Y3Pd2 (R-3), (10-11) surface | PET-MAD | ΔE_ads of undissociated CH4 (relaxed and computed with an ML potential): -0.31 eV